Calculated properties

| compound | symmetry | case | functional | remark | result |
|---|---|---|---|---|---|
| ScInGaN3 | P3m1 | - | WC | - | hole conductivity effective mass (directional harmonic mean) 0.647 mₑ |
| GaSb | P4₂/mnm | - | optB88-vdW | - | volume 32.3 Å³ per atom |
| BaZn₂MgSi₂O₈ | P3̄ | - | rigid-ion Morse (force field) | without LO-TO splitting | highest-frequency Γ mode without LO–TO splitting 890 cm^-1 |
| HfTaNi₄Si₄ | Cmmm | under 10 GPa | PET-OMAD-S (machine-learned potential) | without LO-TO splitting | highest-frequency Γ mode without LO–TO splitting 587 cm^-1 |
| GaAlB₃N₅ | R3m | +1.5% isotropic strain within the (0001) plane | HSE06 | - | calculated minimum direct energy gap 5.037 eV; strain energy per atom 6.976 meV/atom; mean in-plane stress σ∥ (positive = tensile) 9.305 GPa |
| PbSi₄C | Imm2 | - | PET-OMat-S (machine-learned potential) | - | volume 19.6 Å³ per atom |
| YRhPdIn | F4̄3m | - | HSE06 | - | enthalpy of formation -0.94 eV/atom |
| Ga₃AlNAs₃ | Pm | +1% isotropic strain within the (001) plane | PBEsol | - | volume 19.3 Å³ per atom |
| ZnNiSb₂ | P3̄m1 | - | HISS | - | density of states N(E) averaged over approximately EF ± 0.2 eV 0.318 states/eV per atom; mean Fermi velocity ⟨vF⟩ 7.132 10⁵ m/s |
| ordered In₀.₆₂₅Al₀.₃₇₅N | Cm | - | r2SCAN | - | lowest optical phonon frequency at Γ (imaginary shown as negative) 72.08 cm^-1 |
| SrRu₂S₄O₂ | C2 | +2% isotropic strain within the (001) plane | r2SCAN | - | density of states N(E) averaged over approximately EF ± 0.2 eV 0.448 states/eV per atom; strain energy per atom 7.799 meV/atom; mean in-plane stress σ∥ (positive = tensile) 3.319 GPa |
| Cs₃HF₂ | P3̄m1 | - | rev-vdW-DF2 | doubtful | hole conductivity effective mass (directional harmonic mean) 8.299 mₑ |